Calculated properties

| formula | space group | method | energy of mixing from AgHg2AlTe4 and AgCd2AlTe4 in the I-42m structure [meV/atom] | shear modulus (Hill average) [GPa] | Young's modulus (Hill average) [GPa] | highest zone-centre vibration of the computed cell [cm⁻¹] | Poisson's ratio (Hill average) | longitudinal speed of sound in a polycrystal [km/s] |
|---|---|---|---|---|---|---|---|---|
| tetragonal AgAlCdHgTe4 | I-4 | DFT (LDA) | 0.669 | 15.62 | 42.62 | 306.0 | 0.364 | 3.402 |